DFT results

hybrid DFT (HSE06) gives Na2LaLuS4 [C2/m] a calculated band gap of 3.35 eV.
DFT (PBEsol) predicts that the (100) surface of tetragonal SrHfO3 [I4/mcm] (5.7 Å film) has a mean distance to the nearest neighbour of 2.081 Å, a distance between the film's outermost nuclei of 4.689 Å and a shortest distance between two atoms of 1.920 Å.